First-principles data

* Cu (space group Fm-3m), free-standing 1.24 nm thick (111) film, 6 atomic layers, with 9 F atoms/nm² adsorbed in an ordered layer on the top face, 300 K, current along [10-1]: r2SCAN meta-GGA (remark: not checked against measurements) conductance per unit width in the ballistic limit (Fermi energy shifted by -0.2 eV) 12.4 G₀/nm, conductance per unit width in the ballistic limit (Fermi energy shifted by -0.1 eV) 13.2 G₀/nm, conductance per unit width in the ballistic limit (Fermi energy shifted by +0.1 eV) 14.1 G₀/nm, conductance per unit width in the ballistic limit (Fermi energy shifted by +0.2 eV) 14.6 G₀/nm
* Ir (space group Fm-3m), substrate-free layer, 0.68 nm thick, parallel to the (110) plane, 5 layers of atoms, upper face decorated with ordered oxygen adatoms (9.5 nm⁻²), J ∥ [1-10], T = 300 K: PBEsol on rescaled r2SCAN geometries (remark: not checked against measurements) conductance per unit width in the ballistic limit (Fermi energy shifted by -0.2 eV) 10.4 G₀/nm, conductance per unit width in the ballistic limit (Fermi energy shifted by -0.1 eV) 10.1 G₀/nm, conductance per unit width in the ballistic limit (Fermi energy shifted by +0.1 eV) 11.8 G₀/nm, conductance per unit width in the ballistic limit (Fermi energy shifted by +0.2 eV) 14.5 G₀/nm
* molybdenum silicide MoSi2 (space group I4/mmm), substrate-free layer, 0.68 nm thick, parallel to the (110) plane, number of atomic layers: 3, T: 300 K, transport axis: [1-10]: RPBE on rescaled r2SCAN geometries (remark: not checked against measurements) conductance per unit width in the ballistic limit (Fermi energy shifted by -0.2 eV) 6.46 G₀/nm, conductance per unit width in the ballistic limit (Fermi energy shifted by -0.1 eV) 5.29 G₀/nm, conductance per unit width in the ballistic limit (Fermi energy shifted by +0.1 eV) 5.17 G₀/nm, conductance per unit width in the ballistic limit (Fermi energy shifted by +0.2 eV) 4.32 G₀/nm
* Ru (space group P63/mmc), free-standing 0.7 nm thick (10-10) film, 6 atomic layers, both faces Ru-terminated and cut 0.78 Å above the next layer, with 8.7 N atoms/nm² adsorbed in an ordered layer on the top face, 300 K, current along [0001]: r2SCAN meta-GGA (remark: not checked against measurements; magnetic here, unlike the bulk, perhaps spuriously; functionals differ widely on its moments) conductance per unit width in the ballistic limit (Fermi energy shifted by -0.2 eV) 5.55 G₀/nm, conductance per unit width in the ballistic limit (Fermi energy shifted by -0.1 eV) 6.15 G₀/nm, conductance per unit width in the ballistic limit (Fermi energy shifted by +0.1 eV) 6.25 G₀/nm, conductance per unit width in the ballistic limit (Fermi energy shifted by +0.2 eV) 6.89 G₀/nm
* molybdenum phosphide MoP (space group P-6m2), substrate-free layer, 1.75 nm thick, parallel to the (0001) plane, 11 atomic layers, Mo-terminated on both sides, ordered H adlayer of 5.5 atoms/nm² on the top surface, T = 300 K, transport along [1-100]: RPBE on rescaled r2SCAN geometries (remark: not checked against measurements) conductance per unit width in the ballistic limit (Fermi energy shifted by -0.2 eV) 13.9 G₀/nm, conductance per unit width in the ballistic limit (Fermi energy shifted by -0.1 eV) 12.7 G₀/nm, conductance per unit width in the ballistic limit (Fermi energy shifted by +0.1 eV) 12.7 G₀/nm, conductance per unit width in the ballistic limit (Fermi energy shifted by +0.2 eV) 13.3 G₀/nm
* RuAl (space group Pm-3m), free-standing 0.78 nm thick (111) film, 9 atomic layers, both faces Al-terminated, with 6.5 Cl atoms/nm² adsorbed in an ordered layer on the top face, 300 K, current along [1-21]: PBEsol on rescaled r2SCAN geometries (remark: not checked against measurements) conductance per unit width in the ballistic limit (Fermi energy shifted by -0.2 eV) 6.05 G₀/nm, conductance per unit width in the ballistic limit (Fermi energy shifted by -0.1 eV) 5.34 G₀/nm, conductance per unit width in the ballistic limit (Fermi energy shifted by +0.1 eV) 5.93 G₀/nm, conductance per unit width in the ballistic limit (Fermi energy shifted by +0.2 eV) 6.17 G₀/nm
* TiN (space group Fm-3m), free-standing 0.64 nm thick (100) film, 3 atomic layers, with 5.6 Cl atoms/nm² adsorbed in an ordered layer on the top face, 300 K, current along [001]: RPBE on rescaled r2SCAN geometries (remark: not checked against measurements) conductance per unit width in the ballistic limit (Fermi energy shifted by -0.2 eV) 6.73 G₀/nm, conductance per unit width in the ballistic limit (Fermi energy shifted by -0.1 eV) 6.69 G₀/nm, conductance per unit width in the ballistic limit (Fermi energy shifted by +0.1 eV) 6.87 G₀/nm, conductance per unit width in the ballistic limit (Fermi energy shifted by +0.2 eV) 7.98 G₀/nm
* Os (space group P63/mmc), substrate-free layer, 1.19 nm thick, parallel to the (10-10) plane, 10 atomic layers, both surfaces Os-terminated and cleaved 0.79 Å above the next layer, T = 300 K, transport along [0001]: PBEsol on rescaled r2SCAN geometries (remark: not checked against measurements; functionals differ widely on its moments) conductance per unit width in the ballistic limit (Fermi energy shifted by -0.2 eV) 16.4 G₀/nm, conductance per unit width in the ballistic limit (Fermi energy shifted by -0.1 eV) 15.9 G₀/nm, conductance per unit width in the ballistic limit (Fermi energy shifted by +0.1 eV) 15.9 G₀/nm, conductance per unit width in the ballistic limit (Fermi energy shifted by +0.2 eV) 16.3 G₀/nm
* NiAl (space group Pm-3m), free-standing 0.74 nm thick (111) film, 9 atomic layers, both faces Al-terminated, with 7.1 Cl atoms/nm² adsorbed in an ordered layer on the top face, 300 K, current along [1-21]: RPBE on rescaled r2SCAN geometries (remark: not checked against measurements) ballistic-limit G/W 8.85 G₀/nm, area-normalized ballistic conductance 0.905 ×10¹⁵ S/m², ballistic conductance per area normalized to the bulk value 0.892, σ/σ_bulk in the constant relaxation time approximation with τ = τ_bulk 0.789, ballistic conductance normalized to the clean-film value in the same crystallographic direction 0.900
* intermetallic Al3Sc (space group Pm-3m), substrate-free layer, 0.72 nm thick, parallel to the (110) plane, 5-atomic-layer slab, Al termination on both surfaces, 300 K, current ∥ [001]: PBEsol on rescaled r2SCAN geometries (remark: not checked against measurements) ballistic-limit G/W 7.58 G₀/nm, area-normalized ballistic conductance 0.815 ×10¹⁵ S/m², ballistic conductance per area normalized to the bulk value 1.40, σ/σ_bulk in the constant relaxation time approximation with τ = τ_bulk 1.02
* intermetallic CoAl (space group Pm-3m), substrate-free layer, 1.2 nm thick, parallel to the (110) plane, 6 layers of atoms, upper face decorated with ordered fluorine adatoms (8.9 nm⁻²), J ∥ [1-10], T = 300 K: r2SCAN on rescaled PBEsol geometries (remark: not checked against measurements) ballistic-limit G/W 5.52 G₀/nm, area-normalized ballistic conductance 0.358 ×10¹⁵ S/m², ballistic conductance per area normalized to the bulk value 0.943, σ/σ_bulk in the constant relaxation time approximation with τ = τ_bulk 0.577, ballistic conductance normalized to the clean-film value in the same crystallographic direction 0.842
* palladium silicide Pd2Si (space group P-62m), substrate-free layer, 0.9 nm thick, parallel to the (0001) plane, [1-100] transport at 300 K, slab of 5 atomic layers, each face cut at a mixed Pd–Si layer 1.75 Å above the next such layer: PBEsol + non-self-consistent spin-orbit coupling on rescaled r2SCAN geometries (remark: not checked against measurements) conductance per unit width in the ballistic limit (Fermi energy shifted by -0.2 eV) 4.39 G₀/nm, conductance per unit width in the ballistic limit (Fermi energy shifted by -0.1 eV) 3.48 G₀/nm, conductance per unit width in the ballistic limit (Fermi energy shifted by +0.1 eV) 4.26 G₀/nm, conductance per unit width in the ballistic limit (Fermi energy shifted by +0.2 eV) 4.31 G₀/nm
* intermetallic CuAl2 (space group I4/mcm), substrate-free layer, 0.57 nm thick, parallel to the (110) plane, 5 atomic layers, Al termination on both faces, as-cut d12 = 1.35 Å to the subsurface Al layer, ordered F overlayer on the top face, coverage 4.9 atoms nm⁻², T = 300 K, I ∥ [1-1-1]: PBEsol on rescaled r2SCAN geometries (remark: not checked against measurements) ballistic-limit G/W 4.97 G₀/nm, area-normalized ballistic conductance 0.679 ×10¹⁵ S/m², ballistic conductance per area normalized to the bulk value 0.691, σ/σ_bulk in the constant relaxation time approximation with τ = τ_bulk 0.430, ballistic conductance normalized to the clean-film value in the same crystallographic direction 0.608
* WSi2 (space group I4/mmm), free-standing 0.59 nm thick (101) film, 6 atomic layers, both faces Si-terminated and cut 0.99 Å above the next W layer, 300 K, current along [1-1-1]: PBEsol on rescaled r2SCAN geometries (remark: not checked against measurements) conductance per unit width in the ballistic limit (Fermi energy shifted by -0.2 eV) 5.16 G₀/nm, conductance per unit width in the ballistic limit (Fermi energy shifted by -0.1 eV) 5.58 G₀/nm, conductance per unit width in the ballistic limit (Fermi energy shifted by +0.1 eV) 5.12 G₀/nm, conductance per unit width in the ballistic limit (Fermi energy shifted by +0.2 eV) 3.96 G₀/nm
* Ag (space group Fm-3m), substrate-free layer, 1.19 nm thick, parallel to the (111) plane, number of atomic layers: 5, T: 300 K, transport axis: [1-21]: PBEsol + non-self-consistent spin-orbit coupling on rescaled r2SCAN geometries (remark: not checked against measurements) ballistic-limit G/W 13.0 G₀/nm, area-normalized ballistic conductance 0.863 ×10¹⁵ S/m², ballistic conductance per area normalized to the bulk value 0.974, σ/σ_bulk in the constant relaxation time approximation with τ = τ_bulk 0.954
* Rh (space group Fm-3m), substrate-free layer, 1.71 nm thick, parallel to the (100) plane, number of atomic layers: 9, T: 300 K, transport axis: [011]: PBEsol on rescaled r2SCAN geometries (remark: not checked against measurements) ballistic-limit G/W 39.0 G₀/nm, area-normalized ballistic conductance 1.78 ×10¹⁵ S/m², ballistic conductance per area normalized to the bulk value 0.763, σ/σ_bulk in the constant relaxation time approximation with τ = τ_bulk 0.600
* Ta (space group Im-3m), substrate-free layer, 3.04 nm thick, parallel to the (110) plane, number of atomic layers: 13, T: 300 K, transport axis: [001]: PBEsol on rescaled r2SCAN geometries (remark: not checked against measurements; a lower magnetic state may have been missed) conductance per unit width in the ballistic limit (Fermi energy shifted by -0.2 eV) 73.5 G₀/nm, conductance per unit width in the ballistic limit (Fermi energy shifted by -0.1 eV) 70.8 G₀/nm, conductance per unit width in the ballistic limit (Fermi energy shifted by +0.1 eV) 63.3 G₀/nm, conductance per unit width in the ballistic limit (Fermi energy shifted by +0.2 eV) 60.3 G₀/nm
* tantalum nitride TaN (space group P-6m2), substrate-free layer, 0.72 nm thick, parallel to the (0001) plane, 5 atomic layers, Ta-terminated on both sides, ordered N adlayer of 6.7 atoms/nm² on the top surface, T = 300 K, transport along [1-100]: r2SCAN meta-GGA (remark: not checked against measurements) conductance per unit width in the ballistic limit (Fermi energy shifted by -0.2 eV) 7.26 G₀/nm, conductance per unit width in the ballistic limit (Fermi energy shifted by -0.1 eV) 6.97 G₀/nm, conductance per unit width in the ballistic limit (Fermi energy shifted by +0.1 eV) 6.00 G₀/nm, conductance per unit width in the ballistic limit (Fermi energy shifted by +0.2 eV) 5.67 G₀/nm
* Co (space group P63/mmc), substrate-free layer, 0.49 nm thick, parallel to the (11-20) plane, number of atomic layers: 4, T: 300 K, transport axis: [0001]: DFT (PBEsol) (remark: not checked against measurements) ballistic-limit G/W 6.97 G₀/nm, area-normalized ballistic conductance 1.10 ×10¹⁵ S/m², ballistic conductance per area normalized to the bulk value 0.794, σ/σ_bulk in the constant relaxation time approximation with τ = τ_bulk 0.832, majority-spin ballistic conductance fraction G_maj/(G_maj + G_min) 49 %
* nickel silicide NiSi2 (space group Fm-3m), substrate-free layer, 4.97 nm thick, parallel to the (111) plane, [1-21] transport at 300 K, 48 atomic layers, two Si-terminated surfaces with an as-cut outer Si–Ni interlayer distance of 0.78 Å: PBEsol on rescaled r2SCAN geometries (remark: not checked against measurements) conductance per unit width in the ballistic limit (Fermi energy shifted by -0.2 eV) 28.1 G₀/nm, conductance per unit width in the ballistic limit (Fermi energy shifted by -0.1 eV) 30.2 G₀/nm, conductance per unit width in the ballistic limit (Fermi energy shifted by +0.1 eV) 33.5 G₀/nm, conductance per unit width in the ballistic limit (Fermi energy shifted by +0.2 eV) 36.0 G₀/nm
* TiSi2 (space group Fddd), free-standing 1.7 nm thick (001) film, with a the shortest axis and c the longest, 8 atomic layers, with 5.1 N atoms/nm² adsorbed in an ordered layer on the top face, 300 K, current along [1-10]: RPBE on rescaled r2SCAN geometries (remark: not checked against measurements; functionals differ widely on its moments) conductance per unit width in the ballistic limit (Fermi energy shifted by -0.2 eV) 10.9 G₀/nm, conductance per unit width in the ballistic limit (Fermi energy shifted by -0.1 eV) 10.5 G₀/nm, conductance per unit width in the ballistic limit (Fermi energy shifted by +0.1 eV) 9.79 G₀/nm, conductance per unit width in the ballistic limit (Fermi energy shifted by +0.2 eV) 10.5 G₀/nm
* cobalt silicide CoSi (space group P213), substrate-free layer, 0.66 nm thick, parallel to the (100) plane, 12 atomic layers, Co/Si termination on both surfaces, each cut 0.87 Å above the next Co/Si layer, ordered N adlayer on the top surface at 5.2 atoms/nm², T = 300 K, transport along the higher-conductance in-plane <100> direction: r2SCAN meta-GGA (remark: not checked against measurements; magnetic here, unlike the bulk, perhaps spuriously; functionals differ widely on its moments) ballistic-limit G/W 2.25 G₀/nm, area-normalized ballistic conductance 0.265 ×10¹⁵ S/m², ballistic conductance per area normalized to the bulk value 4.04, σ/σ_bulk in the constant relaxation time approximation with τ = τ_bulk 5.81, majority-spin ballistic conductance fraction G_maj/(G_maj + G_min) 72 %, ballistic conductance normalized to the clean-film value in the same crystallographic direction 0.653
* platinum silicide PtSi (space group Pnma), substrate-free layer, 1.19 nm thick, parallel to the (001) plane, [100] transport at 300 K, 16 atomic layers, two Si-terminated surfaces with an as-cut outer Si–Pt interlayer distance of 0.66 Å: RPBE on rescaled r2SCAN geometries (remark: not checked against measurements) ballistic-limit G/W 4.21 G₀/nm, area-normalized ballistic conductance 0.271 ×10¹⁵ S/m², ballistic conductance per area normalized to the bulk value 0.625, σ/σ_bulk in the constant relaxation time approximation with τ = τ_bulk 0.448
* molybdenum nitride Mo2N (space group I41/amd), substrate-free layer, 0.4 nm thick, parallel to the (001) plane, 6 atomic layers, 300 K, current along the more conductive in-plane <100> axis: PBEsol + non-self-consistent spin-orbit coupling on rescaled r2SCAN geometries (remark: not checked against measurements) ballistic-limit G/W 5.10 G₀/nm, area-normalized ballistic conductance 1.00 ×10¹⁵ S/m², ballistic conductance per area normalized to the bulk value 1.07, σ/σ_bulk in the constant relaxation time approximation with τ = τ_bulk 1.46
* RhSi (space group Pnma), free-standing 0.32 nm thick (001) film, 4 atomic layers, both faces Si-terminated and cut 0.93 Å above the next Rh layer, 300 K, current along [010]: PBEsol on rescaled r2SCAN geometries (remark: not checked against measurements; the relaxation wasn't fully converged; functionals differ widely on its moments) ballistic-limit G/W 5.48 G₀/nm, area-normalized ballistic conductance 1.34 ×10¹⁵ S/m², ballistic conductance per area normalized to the bulk value 3.50, σ/σ_bulk in the constant relaxation time approximation with τ = τ_bulk 2.23
* intermetallic PtAl (space group P213), substrate-free layer, 0.84 nm thick, parallel to the (111) plane, 12-atomic-layer slab, asymmetrically terminated, top ending in Pt and truncated 0.87 Å above the next Al layer, 300 K, J ∥ [1-21]: PBEsol + non-self-consistent spin-orbit coupling on rescaled r2SCAN geometries (remark: not checked against measurements) ballistic-limit G/W 2.80 G₀/nm, area-normalized ballistic conductance 0.257 ×10¹⁵ S/m², ballistic conductance per area normalized to the bulk value 1.28, σ/σ_bulk in the constant relaxation time approximation with τ = τ_bulk 0.745
* ruthenium silicide RuSi (space group Pm-3m), substrate-free layer, 1.02 nm thick, parallel to the (100) plane, 7-atomic-layer slab, Si termination on both surfaces, 300 K, current ∥ [011]: RPBE on rescaled r2SCAN geometries (remark: not checked against measurements; functionals differ widely on its moments) conductance per unit width in the ballistic limit (Fermi energy shifted by -0.2 eV) 9.12 G₀/nm, conductance per unit width in the ballistic limit (Fermi energy shifted by -0.1 eV) 10.3 G₀/nm, conductance per unit width in the ballistic limit (Fermi energy shifted by +0.1 eV) 10.8 G₀/nm, conductance per unit width in the ballistic limit (Fermi energy shifted by +0.2 eV) 10.1 G₀/nm
* nickel silicide NiSi (space group Pnma), substrate-free layer, 2.34 nm thick, parallel to the (010) plane, number of atomic layers: 14, T: 300 K, transport axis: [100]: RPBE on rescaled r2SCAN geometries (remark: not checked against measurements) ballistic-limit G/W 16.5 G₀/nm, area-normalized ballistic conductance 0.537 ×10¹⁵ S/m², ballistic conductance per area normalized to the bulk value 0.843, σ/σ_bulk in the constant relaxation time approximation with τ = τ_bulk 0.659
* Pt (space group Fm-3m), free-standing 4.07 nm thick (111) film, 18 atomic layers, 300 K, current along [10-1]: DFT (PBEsol) (remark: not checked against measurements) conductance per unit width in the ballistic limit (Fermi energy shifted by -0.2 eV) 99.3 G₀/nm, conductance per unit width in the ballistic limit (Fermi energy shifted by -0.1 eV) 102 G₀/nm, conductance per unit width in the ballistic limit (Fermi energy shifted by +0.1 eV) 82.8 G₀/nm, conductance per unit width in the ballistic limit (Fermi energy shifted by +0.2 eV) 70.4 G₀/nm
* TaAs (space group I41md), free-standing 0.69 nm thick (100) film, 4 atomic layers, 300 K, current along [010]: r2SCAN meta-GGA (remark: not checked against measurements; very sensitive to the Fermi level) conductance per unit width in the ballistic limit (Fermi energy shifted by -0.2 eV) 4.67 G₀/nm, conductance per unit width in the ballistic limit (Fermi energy shifted by -0.1 eV) 2.77 G₀/nm, conductance per unit width in the ballistic limit (Fermi energy shifted by +0.1 eV) 1.69 G₀/nm, conductance per unit width in the ballistic limit (Fermi energy shifted by +0.2 eV) 2.99 G₀/nm
* tungsten carbide WC (space group P-6m2), substrate-free layer, 0.76 nm thick, parallel to the (10-10) plane, asymmetric slab of 6 atomic layers, C-terminated top surface, T = 300 K, transport along [0001]: PBEsol on rescaled r2SCAN geometries (remark: not checked against measurements; a lower magnetic state may have been missed; functionals differ widely on its moments) ballistic-limit G/W 10.0 G₀/nm, area-normalized ballistic conductance 1.03 ×10¹⁵ S/m², ballistic conductance per area normalized to the bulk value 4.20, σ/σ_bulk in the constant relaxation time approximation with τ = τ_bulk 2.88